formula  case  method  remark  substitution energy E_sub [eV]
cubic palladium diselenide  Lu substitutional on Pd, 1 out of 8  r2SCAN+D3(BJ)-ATM+SOC  doubtful: it includes the strain energy of another functional's geometry  -2.77